r2SCAN run on CaMgZnGa (No. 216) finished: mean ε2 over 800–2500 nm (interband only, no Drude term) = 41
r2SCAN run on Li2AgIn (F-43m) finished: mean ε2 over 800–2500 nm (interband only, no Drude term) = 17
r2SCAN run on Pd2PtZn2 (No. 65) finished: mean ε2 over 800–2500 nm (interband only, no Drude term) = 24
r2SCAN run on Hf2TaB6 (No. 191) finished: mean ε2 over 800–2500 nm (interband only, no Drude term) = 21
r2SCAN run on LaMgAgIn (No. 216) finished: mean ε2 over 800–2500 nm (interband only, no Drude term) = 21
r2SCAN run on Ca2IrPdSn4 (No. 38) finished: mean ε2 over 800–2500 nm (interband only, no Drude term) = 25
r2SCAN run on Hf3Ni2PdAl3 (No. 189) finished: mean ε2 over 800–2500 nm (interband only, no Drude term) = 28
r2SCAN+rVV10 run on Pt2S3 (R-3m) finished: mean ε2 over 800–2500 nm (interband only, no Drude term) = 21
r2SCAN run on LaRh3Cu2 (P6/mmm) finished: mean ε2 over 800–2500 nm (interband only, no Drude term) = 58
r2SCAN run on Mg3AgAu12 (No. 123) finished: mean ε2 over 800–2500 nm (interband only, no Drude term) = 20
r2SCAN run on GdRuSi (No. 129) finished: mean ε2 over 800–2500 nm (interband only, no Drude term) = 23
r2SCAN run on Ca3Pt8Ge (No. 160) finished: mean ε2 over 800–2500 nm (interband only, no Drude term) = 35
r2SCAN run on TiTaS3 (No. 11) finished: mean ε2 over 800–2500 nm (interband only, no Drude term) = 27
r2SCAN run on Ca3Rh8B6 (Fmmm) finished: mean ε2 over 800–2500 nm (interband only, no Drude term) = 25
r2SCAN run on Nb5Rh4Zn (No. 123) finished: mean ε2 over 800–2500 nm (interband only, no Drude term) = 41
r2SCAN run on Ca2Zn4GaSi3 (No. 115) finished: mean ε2 over 800–2500 nm (interband only, no Drude term) = 14